Calculated properties

* Ag2 Li3 O4 in C2/m: r2SCAN volume 10.9 Å³/atom
* Cu2 Ga1 Rh1 Sc4 in R-3m: r2SCAN volume 17.3 Å³/atom
* Cr1 Mn1 Ti1 V1 in F-43m: r2SCAN volume 12.6 Å³/atom
* Mo1 Si4 Ti2 V4 W1 in Cm: HSE06 volume 13.8 Å³/atom